{"compound": "ZrTe2", "space_group": "P-3m1", "system": "+1% biaxial strain in the (0001) plane", "method": "PBE+D3(BJ)", "perpendicular strain ε⊥ along the (0001) normal [%]": -0.475}
{"compound": "ScHF2", "space_group": "P4/mmm", "method": "SevenNet-0 (machine-learned potential)", "volume per atom [Å³ per atom]": 17.0}
{"compound": "Sr2OI2", "space_group": "Cmmm, #65", "system": "keeping the Ba2OI2 lattice", "method": "HSE06 hybrid DFT", "calculated lowest direct band-gap energy E_dir [eV]": 3.245}
{"compound": "B2CoNi", "space_group": "P4/mmm, #123", "method": "DFT (PBE)", "softest optical mode frequency at q = 0 (negative if unstable) [cm^-1]": -87.01}
{"compound": "Hf3TiO8", "space_group": "I-42m, #121", "method": "r2SCAN+SOC", "hole effective mass (harmonic mean over directions) [m_0]": 1.676}
{"compound": "GeSiBi2Cl2", "space_group": "Pmm2", "method": "r2SCAN+rVV10", "remark": "doubtful", "electronic density of states near the Fermi level (within about 0.2 eV) [states/eV per atom]": 0.301}
{"compound": "TiCo2Al", "space_group": "P4/mmm, #123", "method": "r2SCAN meta-GGA", "remark": "without LO-TO splitting", "highest phonon wavenumber at q = 0 (without LO–TO splitting) [cm^-1]": 403}
{"compound": "4H-SiC", "space_group": "P6_3mc, #186", "system": "biaxially strained by -2.4% in the (0001) plane, cell otherwise fixed", "method": "DFT (PBEsol)", "mean nearest-neighbour (NN) spacing [angstrom]": 1.851, "shortest Si–neighbor distance in the first coordination shell [angstrom]": 1.850, "maximum first-shell bond length around silicon [angstrom]": 1.880}